First-principles data

a Si dangling bond (backed by three O) near the interface of SiO2 on Si(001), 3.1 Å into the amorphous SiO2 from interface 1, total charge 0, reaction: Si-F + H2O → Si-OH + HF; HISS (remark: one path at one site in one model; not checked against measurements); energy of the initial state relative to the neutral passivated site alone and H2O in the gas -0.21 eV; energy of the transition state relative to the neutral passivated site alone and H2O in the gas 1.31 eV; energy of the final state relative to the neutral passivated site alone and H2O in the gas 0.20 eV
SiO2 on Si0.75Ge0.25(001) pseudomorphic to Si, Si dangling bond (backed by two Si and one Ge, a model of the Pb1 centre) near the interface, 1.0 Å into the Si0.75Ge0.25 from interface 1, total charge 0, reaction: Si-Cl + H2O → Si-OH + HCl; RPBE (remark: one path at one site in one model; an end point may not be fully relaxed; not checked against measurements); energy of the initial state relative to the neutral passivated site alone and H2O in the gas 0.14 eV; energy of the transition state relative to the neutral passivated site alone and H2O in the gas 1.56 eV; energy of the final state relative to the neutral passivated site alone and H2O in the gas 0.85 eV